| Crystal | Symmetry | Case | Functional | Result |
|---|---|---|---|---|
| Fe4Ni3(110) surface | C2/m, monoclinic | 7.9 Å thin film | DFT-PBE | mean nearest-neighbour (NN) spacing 2.381 angstrom; vertical distance between the film's topmost and bottommost nuclei 7.096 angstrom; minimum interatomic distance 2.293 angstrom |
| Mg2Sn | P-62m | (10-10) surface, 14.6 Å film | DFT (LDA) | mean nearest-neighbour (NN) spacing 3.021 angstrom; vertical distance between the film's topmost and bottommost nuclei 12.64 angstrom; minimum interatomic distance 2.957 angstrom |
| NaLaAg2Zn2(010) surface | Cm, monoclinic | 7.0 Å thin film | DFT-PBEsol | mean nearest-neighbour (NN) spacing 2.731 angstrom; vertical distance between the film's topmost and bottommost nuclei 4.816 angstrom; minimum interatomic distance 2.505 angstrom |
| LiBe2PbGe | P4/nmm | (100) surface, 3.9 Å film | DFT-PBE | mean nearest-neighbour (NN) spacing 2.398 angstrom; vertical distance between the film's topmost and bottommost nuclei 2.333 angstrom; minimum interatomic distance 2.137 angstrom |
| MoP | - | slab cut parallel to the (10-10) plane, thickness of about 8 Å, with substitution of the outermost P by C | DFT (LDA) | mean nearest-neighbour (NN) spacing 2.269 angstrom; height difference Δz between the highest and lowest atoms 6.160 angstrom; distance from a substituted site to the nearest host atom in the film 2.143 angstrom |
| BaSrBi(010) surface | Imm2, orthorhombic | 5.3 Å thin film | DFT-PBE | mean nearest-neighbour (NN) spacing 3.451 angstrom; vertical distance between the film's topmost and bottommost nuclei 5.105 angstrom; minimum interatomic distance 3.340 angstrom |
| AuNiPdSn | P3m1 | (11-20) surface, 6.0 Å film | DFT-PBEsol | mean nearest-neighbour (NN) spacing 2.505 angstrom; vertical distance between the film's topmost and bottommost nuclei 4.477 angstrom; minimum interatomic distance 2.443 angstrom |
| AlTaO4 | Pbcn | (010) surface, 16.9 Å film | DFT-PBEsol | mean nearest-neighbour (NN) spacing 1.854 angstrom; vertical distance between the film's topmost and bottommost nuclei 15.71 angstrom; minimum interatomic distance 1.770 angstrom |
| InP | - | (10-10) film, about 10 Å thick, with Sb for the outermost P | DFT-PBE | mean nearest-neighbour (NN) spacing 2.804 angstrom; height difference Δz between the highest and lowest atoms 10.10 angstrom; distance from a substituted site to the nearest host atom in the film 3.068 angstrom |
| Sc3In2AlN6(100) surface | C2/m, monoclinic | 14.3 Å thin film | DFT-PBEsol | mean nearest-neighbour (NN) spacing 2.148 angstrom; vertical distance between the film's topmost and bottommost nuclei 12.61 angstrom; minimum interatomic distance 2.016 angstrom |
| rhombohedral LaGaO3(11-20) surface | R-3c, rhombohedral | 5.6 Å thin film | DFT-PBE | mean nearest-neighbour (NN) spacing 2.022 angstrom; vertical distance between the film's topmost and bottommost nuclei 4.720 angstrom; minimum interatomic distance 1.880 angstrom |
| Al3GaP2Br2 | - | ultrathin sheet | DFT-PBEsol | mean nearest-neighbour (NN) spacing 2.460 angstrom; height difference Δz between the highest and lowest atoms 8.694 angstrom; a-axis length 3.507 angstrom; lattice parameter b 4.930 angstrom; average distance between Al and its 4 nearest neighbours 2.491 angstrom; average distance between Ga and its 4 nearest neighbours 2.440 angstrom |
| InGa(110) surface | Pm-3m, cubic | 15.0 Å thin film | DFT-PBEsol | mean nearest-neighbour (NN) spacing 3.001 angstrom; vertical distance between the film's topmost and bottommost nuclei 12.64 angstrom; minimum interatomic distance 2.995 angstrom |
| Zr5CN4 | I4/mmm | (110) surface, 6.9 Å film | DFT-PBE | mean nearest-neighbour (NN) spacing 2.241 angstrom; vertical distance between the film's topmost and bottommost nuclei 4.789 angstrom; minimum interatomic distance 2.160 angstrom |
| NiAs-type CrTe(10-10) surface | P63/mmc, hexagonal | 14.3 Å thin film | DFT-PBE | mean nearest-neighbour (NN) spacing 2.830 angstrom; vertical distance between the film's topmost and bottommost nuclei 13.17 angstrom; minimum interatomic distance 2.822 angstrom |
| SiCO4(110) surface | C2221, orthorhombic | 4.4 Å thin film | DFT-PBEsol | mean nearest-neighbour (NN) spacing 1.434 angstrom; vertical distance between the film's topmost and bottommost nuclei 2.249 angstrom; minimum interatomic distance 1.370 angstrom |